Simulation summary

Compound; Case; Method; Remark; Result
amorphous In-Zn oxide (In:Zn = 1:3); "O atom (of a hydroxyl; neighbours Zn at 1.94 Å (which has 4 O), In at 2.07 Å (6 O); H at 1.001 Å; 1.0 Å from the defect) at interstitial H (charge +1; as a hydroxyl; nearest metals Zn at 2.4 Å, Zn at 2.5 Å, In at 2.6 Å, In at 2.9 Å and Zn at 2.9 Å), 1 eV broadening, energy scale calibrated to ZnO's measured peak"; r2SCAN with half a core hole; "not checked against measurements; a learned potential made the glass; includes a lasting rearrangement of the glass"; peak photoabsorption cross section in the single-peaked O K-edge spectrum 1.34 Mb
amorphous GaZnO_x (Ga/Zn = 1/5); "O atom (neighbours Ga at 1.84 Å (which has 4 O), Ga at 1.88 Å (4 O), Ga at 1.97 Å (3 O); 3.52 Å from the defect) at an O vacancy (charge 0; the missing O was bonded to 1 Ga and 3 Zn; nearest metals Ga at 1.6 Å, Zn at 1.7 Å, Zn at 2.6 Å, Zn at 2.8 Å and Ga at 3.2 Å), 1 eV broadening, energy scale calibrated to ZnO's measured peak"; r2SCAN with a full core hole; "not checked against measurements; a learned potential made the glass"; "maximum cross-section σ_max of the 1st of 3 O K-edge absorption peaks 1.02 Mb; O K-edge XAS intensity at the top of peak 2 of 3 (as a cross section) 1.17 Mb; O K-edge absorption cross section at the 3rd of 3 peaks 0.71 Mb"
amorphous InGaO_x (In/Ga = 1/2); O atom (neighbours In at 2.12 Å (which has 5 O), In at 2.12 Å (6 O), Ga at 2.13 Å (5 O), In at 2.20 Å (6 O)), defect-free, quenched sample 5, 1 eV broadening, energy scale calibrated to ZnO's measured peak; r2SCAN with a full core hole; "not checked against measurements; a learned potential made the glass"; "maximum cross-section σ_max of the 1st of 4 O K-edge absorption peaks 0.89 Mb; O K-edge XAS intensity at the top of peak 2 of 4 (as a cross section) 0.71 Mb; O K-edge absorption cross section at the 3rd of 4 peaks 0.72 Mb; O K-edge NEXAFS peak height (absolute cross section, 4th of 4 peaks) 0.86 Mb"
amorphous multicomponent oxide with In, Ga and Zn cations in a mole ratio of 2:1:2; "O atom (neighbours Ga at 1.85 Å (which has 4 O), Zn at 2.04 Å (4 O), In at 2.07 Å (5 O); 1.38 Å from the defect) at an O vacancy (charge +2; the missing O was bonded to 2 In and 1 Ga; nearest metals Ga at 2.0 Å, In at 2.4 Å, In at 2.4 Å, Zn at 3.1 Å and Ga at 3.3 Å), 1 eV broadening, energy scale calibrated to ZnO's measured peak"; r2SCAN with a full core hole; "not checked against measurements; a learned potential made the glass"; "maximum cross-section σ_max of the 1st of 3 O K-edge absorption peaks 0.91 Mb; O K-edge XAS intensity at the top of peak 2 of 3 (as a cross section) 0.85 Mb; O K-edge absorption cross section at the 3rd of 3 peaks 0.58 Mb"
amorphous multicomponent oxide with In, Ga and Zn cations in a mole ratio of 2:2:1; O atom (neighbours Ga at 1.86 Å (which has 4 O), Ga at 1.88 Å (4 O), In at 2.18 Å (5 O)), defect-free, quenched sample 6, 1 eV broadening, energy scale calibrated to ZnO's measured peak; r2SCAN with half a core hole; "not checked against measurements; a learned potential made the glass"; "maximum cross-section σ_max of the 1st of 2 O K-edge absorption peaks 1.25 Mb; O K-edge XAS intensity at the top of peak 2 of 2 (as a cross section) 0.45 Mb"
amorphous InGaO_x (In/Ga = 2/1); "O atom (neighbours Ga at 1.87 Å (which has 4 O), Ga at 1.91 Å (4 O), In at 2.33 Å (6 O), In at 2.37 Å (7 O); 3.96 Å from the defect) at an O vacancy (charge 0; the missing O was bonded to 3 In and 1 Ga; nearest metals In at 2.0 Å, In at 2.1 Å, In at 2.1 Å, Ga at 2.3 Å and Ga at 4.0 Å), 1 eV broadening, energy scale calibrated to ZnO's measured peak"; r2SCAN with half a core hole; "not checked against measurements; a learned potential made the glass; it may ionize in a larger cell"; "maximum cross-section σ_max of the 1st of 4 O K-edge absorption peaks 1.08 Mb; O K-edge XAS intensity at the top of peak 2 of 4 (as a cross section) 1.17 Mb; O K-edge absorption cross section at the 3rd of 4 peaks 0.67 Mb; O K-edge NEXAFS peak height (absolute cross section, 4th of 4 peaks) 0.53 Mb"
amorphous multicomponent oxide with In, Ga and Zn cations in a mole ratio of 5:1:3; "O atom (neighbours Zn at 1.92 Å (which has 4 O), In at 2.06 Å (5 O), In at 2.18 Å (5 O), In at 2.59 Å (4 O); 3.6 Å from the defect) at an O vacancy (charge 0; the missing O was bonded to 2 In, 1 Ga and 1 Zn; nearest metals In at 1.7 Å, In at 1.9 Å, Zn at 2.6 Å, Ga at 3.2 Å and Ga at 3.3 Å), 1 eV broadening, energy scale calibrated to ZnO's measured peak"; r2SCAN with a full core hole; "not checked against measurements; a learned potential made the glass"; "maximum cross-section σ_max of the 1st of 4 O K-edge absorption peaks 0.84 Mb; O K-edge XAS intensity at the top of peak 2 of 4 (as a cross section) 0.65 Mb; O K-edge absorption cross section at the 3rd of 4 peaks 0.69 Mb; O K-edge NEXAFS peak height (absolute cross section, 4th of 4 peaks) 0.37 Mb"
low-density amorphous InGaZnO4 (5.24 g/cm³); O atom (neighbours Ga at 1.82 Å (which has 4 O), Zn at 1.98 Å (5 O), In at 2.08 Å (5 O)), defect-free, quenched sample 7, 1 eV broadening, energy scale calibrated to ZnO's measured peak; r2SCAN with a full core hole; "not checked against measurements; a learned potential made the glass"; "maximum cross-section σ_max of the 1st of 3 O K-edge absorption peaks 0.84 Mb; O K-edge XAS intensity at the top of peak 2 of 3 (as a cross section) 0.86 Mb; O K-edge absorption cross section at the 3rd of 3 peaks 0.52 Mb"
amorphous GaZnO_x (Ga/Zn = 5/1); O atom (neighbours Ga at 1.82 Å (which has 4 O), Ga at 1.84 Å (4 O), Zn at 2.00 Å (3 O)), defect-free, quenched sample 6, 1 eV broadening, energy scale calibrated to ZnO's measured peak; r2SCAN with a full core hole; "not checked against measurements; a learned potential made the glass"; "maximum cross-section σ_max of the 1st of 4 O K-edge absorption peaks 1.33 Mb; O K-edge XAS intensity at the top of peak 2 of 4 (as a cross section) 1.04 Mb; O K-edge absorption cross section at the 3rd of 4 peaks 0.50 Mb; O K-edge NEXAFS peak height (absolute cross section, 4th of 4 peaks) 0.31 Mb"
amorphous multicomponent oxide with In, Ga and Zn cations in a mole ratio of 2:1:1; O atom (neighbours In at 2.08 Å (which has 6 O), In at 2.09 Å (6 O), In at 2.16 Å (6 O)), defect-free, quenched sample 8, 1 eV broadening, energy scale calibrated to ZnO's measured peak; r2SCAN with half a core hole; "not checked against measurements; a learned potential made the glass"; "maximum cross-section σ_max of the 1st of 2 O K-edge absorption peaks 1.11 Mb; O K-edge XAS intensity at the top of peak 2 of 2 (as a cross section) 0.95 Mb"
amorphous In-Zn oxide (In:Zn = 2:1); O atom (neighbours In at 2.07 Å (which has 5 O), In at 2.14 Å (6 O), In at 2.20 Å (6 O)), defect-free, quenched sample 5, 1 eV broadening, energy scale calibrated to ZnO's measured peak; LAK with a full core hole on r2SCAN geometries; "not checked against measurements; a learned potential made the glass"; "maximum cross-section σ_max of the 1st of 2 O K-edge absorption peaks 1.01 Mb; O K-edge XAS intensity at the top of peak 2 of 2 (as a cross section) 0.56 Mb"
amorphous multicomponent oxide with In, Ga and Zn cations in a mole ratio of 2:1:3; O atom (neighbours Zn at 1.94 Å (which has 4 O), Zn at 2.03 Å (4 O), In at 2.10 Å (6 O), Zn at 2.13 Å (4 O)), defect-free, quenched sample 2, 1 eV broadening, energy scale calibrated to ZnO's measured peak; LAK with a full core hole on r2SCAN geometries; "not checked against measurements; a learned potential made the glass"; "maximum cross-section σ_max of the 1st of 2 O K-edge absorption peaks 1.08 Mb; O K-edge XAS intensity at the top of peak 2 of 2 (as a cross section) 0.41 Mb"
amorphous InGaO_x (In/Ga = 1/1); O atom (neighbours In at 2.02 Å (which has 5 O), In at 2.08 Å (6 O), In at 2.09 Å (5 O)), defect-free, quenched sample 6, 1 eV broadening, energy scale calibrated to ZnO's measured peak; r2SCAN with half a core hole; "not checked against measurements; a learned potential made the glass"; "maximum cross-section σ_max of the 1st of 2 O K-edge absorption peaks 1.16 Mb; O K-edge XAS intensity at the top of peak 2 of 2 (as a cross section) 0.98 Mb"
amorphous In-Ga-Zn oxide (In:Ga:Zn = 1:4:1); "O atom (neighbours Ga at 1.91 Å (which has 5 O), In at 2.06 Å (5 O), In at 2.15 Å (5 O); 3.54 Å from the defect) at an O vacancy (charge 0; the missing O was bonded to 1 In, 2 Ga and 1 Zn; nearest metals Ga at 1.5 Å, Zn at 1.8 Å, In at 2.3 Å, Ga at 2.8 Å and Zn at 3.1 Å), 1 eV broadening, energy scale calibrated to ZnO's measured peak"; r2SCAN with a full core hole; "not checked against measurements; a learned potential made the glass"; "maximum cross-section σ_max of the 1st of 2 O K-edge absorption peaks 0.77 Mb; O K-edge XAS intensity at the top of peak 2 of 2 (as a cross section) 0.83 Mb"
a-Ga2O3; O atom (neighbours Ga at 1.84 Å (which has 4 O), Ga at 1.86 Å (5 O), Ga at 2.04 Å (5 O)), defect-free, quenched sample 5, 1 eV broadening, energy scale calibrated to ZnO's measured peak; r2SCAN with half a core hole; "not checked against measurements; a learned potential made the glass"; "maximum cross-section σ_max of the 1st of 3 O K-edge absorption peaks 1.38 Mb; O K-edge XAS intensity at the top of peak 2 of 3 (as a cross section) 0.87 Mb; O K-edge absorption cross section at the 3rd of 3 peaks 0.94 Mb"
amorphous multicomponent oxide with In, Ga and Zn cations in a mole ratio of 5:1:6; O atom (neighbours Zn at 2.00 Å (which has 4 O), Zn at 2.02 Å (4 O), In at 2.20 Å (6 O), In at 2.50 Å (5 O)), defect-free, quenched sample 6, 1 eV broadening, energy scale calibrated to ZnO's measured peak; LAK with a full core hole on r2SCAN geometries; "not checked against measurements; a learned potential made the glass"; "maximum cross-section σ_max of the 1st of 2 O K-edge absorption peaks 1.07 Mb; O K-edge XAS intensity at the top of peak 2 of 2 (as a cross section) 0.43 Mb"
amorphous In2O3; O atom (neighbours In at 2.09 Å (which has 5 O), In at 2.15 Å (5 O), In at 2.19 Å (5 O), In at 2.31 Å (6 O)), defect-free, quenched sample 7, 1 eV broadening, energy scale calibrated to ZnO's measured peak; LAK with a full core hole on r2SCAN geometries; "not checked against measurements; a learned potential made the glass"; "maximum cross-section σ_max of the 1st of 2 O K-edge absorption peaks 1.07 Mb; O K-edge XAS intensity at the top of peak 2 of 2 (as a cross section) 0.79 Mb"
amorphous GaZnO_x (Ga/Zn = 1/1); "O atom (neighbours Ga at 1.84 Å (which has 4 O), Ga at 1.96 Å (5 O), Zn at 2.02 Å (4 O); 1.92 Å from the defect) at an O vacancy (charge +2; the missing O was bonded to 2 Ga and 1 Zn; nearest metals Ga at 1.9 Å, Ga at 2.0 Å, Zn at 2.2 Å, Zn at 3.1 Å and Ga at 3.2 Å), 1 eV broadening, energy scale calibrated to ZnO's measured peak"; r2SCAN with a full core hole; "not checked against measurements; a learned potential made the glass"; "maximum cross-section σ_max of the 1st of 2 O K-edge absorption peaks 1.04 Mb; O K-edge XAS intensity at the top of peak 2 of 2 (as a cross section) 0.44 Mb"
amorphous multicomponent oxide with In, Ga and Zn cations in a mole ratio of 1:2:1; "O atom (neighbours Ga at 1.93 Å (which has 4 O), Ga at 1.93 Å (4 O), Zn at 1.99 Å (4 O), Zn at 2.20 Å (4 O); 2.36 Å from the defect) at an O vacancy (charge +2; the missing O was bonded to 1 In, 2 Ga and 1 Zn; nearest metals In at 2.2 Å, Ga at 2.3 Å, Ga at 2.3 Å, Zn at 2.4 Å and Ga at 3.2 Å), 1 eV broadening, energy scale calibrated to ZnO's measured peak"; r2SCAN with half a core hole; "not checked against measurements; a learned potential made the glass; includes a lasting rearrangement of the glass"; peak photoabsorption cross section in the single-peaked O K-edge spectrum 1.82 Mb
amorphous InZnO_x (In/Zn = 1/5); O atom (neighbours Zn at 1.93 Å (which has 4 O), Zn at 1.97 Å (4 O), In at 2.08 Å (5 O)), defect-free, quenched sample 1, 1 eV broadening, energy scale calibrated to ZnO's measured peak; LAK with a full core hole on r2SCAN geometries; "not checked against measurements; a learned potential made the glass"; "maximum cross-section σ_max of the 1st of 3 O K-edge absorption peaks 1.07 Mb; O K-edge XAS intensity at the top of peak 2 of 3 (as a cross section) 0.47 Mb; O K-edge absorption cross section at the 3rd of 3 peaks 0.46 Mb"
amorphous multicomponent oxide with In, Ga and Zn cations in a mole ratio of 1:3:6; "O atom (neighbours Ga at 1.90 Å (which has 4 O), Zn at 1.97 Å (4 O), Zn at 2.02 Å (4 O), Zn at 2.09 Å (4 O); 1.88 Å from the defect) at an O vacancy (charge +2; the missing O was bonded to 1 Ga and 2 Zn; nearest metals Zn at 1.8 Å, Ga at 2.4 Å, Zn at 2.5 Å, Zn at 2.7 Å and Ga at 2.8 Å), 1 eV broadening, energy scale calibrated to ZnO's measured peak"; r2SCAN with half a core hole; "not checked against measurements; a learned potential made the glass; includes a lasting rearrangement of the glass"; "maximum cross-section σ_max of the 1st of 3 O K-edge absorption peaks 1.17 Mb; O K-edge XAS intensity at the top of peak 2 of 3 (as a cross section) 1.20 Mb; O K-edge absorption cross section at the 3rd of 3 peaks 0.84 Mb"
amorphous GaZnO_x (Ga/Zn = 1/2); mean spectrum of 8 random O atoms, defect-free, quenched sample 5, 1 eV broadening, energy scale calibrated to ZnO's measured peak; LAK with a full core hole on r2SCAN geometries; "not checked against measurements; a learned potential made the glass"; peak photoabsorption cross section in the single-peaked O K-edge spectrum 1.10 Mb
amorphous multicomponent oxide with In, Ga and Zn cations in a mole ratio of 10:1:1; O atom (neighbours In at 2.01 Å (which has 6 O), In at 2.10 Å (6 O), In at 2.11 Å (6 O)), defect-free, quenched sample 7, 1 eV broadening, energy scale calibrated to ZnO's measured peak; r2SCAN with a full core hole; "not checked against measurements; a learned potential made the glass"; "maximum cross-section σ_max of the 1st of 5 O K-edge absorption peaks 0.81 Mb; O K-edge XAS intensity at the top of peak 2 of 5 (as a cross section) 0.77 Mb; O K-edge absorption cross section at the 3rd of 5 peaks 0.64 Mb; O K-edge NEXAFS peak height (absolute cross section, 4th of 5 peaks) 0.46 Mb; O K-edge NEXAFS peak height (absolute cross section, 5th of 5 peaks) 0.48 Mb"
amorphous InZnO_x (In/Zn = 1/1); "O atom (of a hydroxyl; neighbours Zn at 2.07 Å (which has 4 O), Zn at 2.07 Å (4 O), Zn at 2.07 Å (4 O); H at 0.987 Å; 0.99 Å from the defect) at interstitial H (charge +1; as a hydroxyl; nearest metals Zn at 2.3 Å, Zn at 2.3 Å, Zn at 2.6 Å, Zn at 2.9 Å and In at 3.0 Å), 1 eV broadening, energy scale calibrated to ZnO's measured peak"; r2SCAN with a full core hole; "not checked against measurements; a learned potential made the glass"; "maximum cross-section σ_max of the 1st of 2 O K-edge absorption peaks 1.60 Mb; O K-edge XAS intensity at the top of peak 2 of 2 (as a cross section) 0.46 Mb"
amorphous InZnO_x (In/Zn = 5/1); O atom (neighbours In at 2.12 Å (which has 5 O), In at 2.17 Å (5 O), In at 2.22 Å (6 O)), defect-free, quenched sample 6, 1 eV broadening, energy scale calibrated to ZnO's measured peak; r2SCAN with half a core hole; "not checked against measurements; a learned potential made the glass"; "maximum cross-section σ_max of the 1st of 2 O K-edge absorption peaks 1.44 Mb; O K-edge XAS intensity at the top of peak 2 of 2 (as a cross section) 0.88 Mb"
amorphous multicomponent oxide with In, Ga and Zn cations in a mole ratio of 3:1:1; "O atom (neighbours Ga at 1.84 Å (which has 4 O), Ga at 1.86 Å (4 O), In at 2.13 Å (5 O); 2.41 Å from the defect) at an O vacancy (charge +2; the missing O was bonded to 2 In and 1 Ga; nearest metals Ga at 2.1 Å, In at 2.2 Å, In at 2.3 Å, In at 3.1 Å and Zn at 3.4 Å), 1 eV broadening, energy scale calibrated to ZnO's measured peak"; LAK with a full core hole on r2SCAN geometries; "not checked against measurements; a learned potential made the glass"; "maximum cross-section σ_max of the 1st of 2 O K-edge absorption peaks 1.08 Mb; O K-edge XAS intensity at the top of peak 2 of 2 (as a cross section) 0.72 Mb"
amorphous multicomponent oxide with In, Ga and Zn cations in a mole ratio of 1:1:2; O atom (neighbours Ga at 1.86 Å (which has 4 O), Zn at 1.95 Å (4 O), Zn at 1.97 Å (4 O), Zn at 2.00 Å (4 O)), defect-free, quenched sample 7, 1 eV broadening, energy scale calibrated to ZnO's measured peak; r2SCAN with a full core hole; "not checked against measurements; a learned potential made the glass"; "maximum cross-section σ_max of the 1st of 3 O K-edge absorption peaks 1.22 Mb; O K-edge XAS intensity at the top of peak 2 of 3 (as a cross section) 1.07 Mb; O K-edge absorption cross section at the 3rd of 3 peaks 0.51 Mb"
amorphous In-Ga-Zn oxide (In:Ga:Zn = 2:3:1); O atom (neighbours Ga at 1.83 Å (which has 4 O), Ga at 1.87 Å (4 O), In at 2.00 Å (5 O)), defect-free, quenched sample 4, 1 eV broadening, energy scale calibrated to ZnO's measured peak; r2SCAN with half a core hole; "not checked against measurements; a learned potential made the glass"; "maximum cross-section σ_max of the 1st of 2 O K-edge absorption peaks 1.40 Mb; O K-edge XAS intensity at the top of peak 2 of 2 (as a cross section) 0.74 Mb"
amorphous In-Ga-Zn oxide (In:Ga:Zn = 4:1:1); "O atom (neighbours Ga at 1.86 Å (which has 4 O), Zn at 2.02 Å (4 O), In at 2.24 Å (5 O), In at 2.43 Å (6 O); 2.14 Å from the defect) at an O vacancy (charge +2; the missing O was bonded to 2 In and 1 Ga; nearest metals In at 2.0 Å, Ga at 2.1 Å, In at 2.7 Å, Zn at 3.1 Å and Ga at 3.1 Å), 1 eV broadening, energy scale calibrated to ZnO's measured peak"; r2SCAN with a full core hole; "not checked against measurements; a learned potential made the glass"; "maximum cross-section σ_max of the 1st of 4 O K-edge absorption peaks 0.98 Mb; O K-edge XAS intensity at the top of peak 2 of 4 (as a cross section) 0.95 Mb; O K-edge absorption cross section at the 3rd of 4 peaks 0.81 Mb; O K-edge NEXAFS peak height (absolute cross section, 4th of 4 peaks) 0.38 Mb"
amorphous multicomponent oxide with In, Ga and Zn cations in a mole ratio of 1:1:4; O atom (neighbours Zn at 1.93 Å (which has 4 O), Zn at 1.97 Å (4 O), Zn at 2.01 Å (5 O), Zn at 2.01 Å (4 O)), defect-free, quenched sample 5, 1 eV broadening, energy scale calibrated to ZnO's measured peak; LAK with a full core hole on r2SCAN geometries; "not checked against measurements; a learned potential made the glass"; "maximum cross-section σ_max of the 1st of 3 O K-edge absorption peaks 0.73 Mb; O K-edge XAS intensity at the top of peak 2 of 3 (as a cross section) 0.75 Mb; O K-edge absorption cross section at the 3rd of 3 peaks 0.77 Mb"
amorphous InGaO_x (In/Ga = 1/5); O atom (neighbours Ga at 1.83 Å (which has 4 O), Ga at 1.86 Å (4 O), In at 2.07 Å (5 O)), defect-free, quenched sample 6, 1 eV broadening, energy scale calibrated to ZnO's measured peak; r2SCAN with a full core hole; "not checked against measurements; a learned potential made the glass"; "maximum cross-section σ_max of the 1st of 4 O K-edge absorption peaks 1.12 Mb; O K-edge XAS intensity at the top of peak 2 of 4 (as a cross section) 0.96 Mb; O K-edge absorption cross section at the 3rd of 4 peaks 0.67 Mb; O K-edge NEXAFS peak height (absolute cross section, 4th of 4 peaks) 0.40 Mb"
amorphous multicomponent oxide with In, Ga and Zn cations in a mole ratio of 1:3:2; "O atom (neighbours Ga at 1.82 Å (which has 4 O), Ga at 1.88 Å (4 O), Zn at 1.96 Å (3 O); 2.97 Å from the defect) at an O vacancy (charge 0; the missing O was bonded to 1 In and 2 Zn; nearest metals Zn at 1.8 Å, In at 1.8 Å, Zn at 1.8 Å, In at 3.4 Å and In at 3.4 Å), 1 eV broadening, energy scale calibrated to ZnO's measured peak"; r2SCAN with half a core hole; "not checked against measurements; a learned potential made the glass"; "maximum cross-section σ_max of the 1st of 3 O K-edge absorption peaks 0.86 Mb; O K-edge XAS intensity at the top of peak 2 of 3 (as a cross section) 1.17 Mb; O K-edge absorption cross section at the 3rd of 3 peaks 0.79 Mb"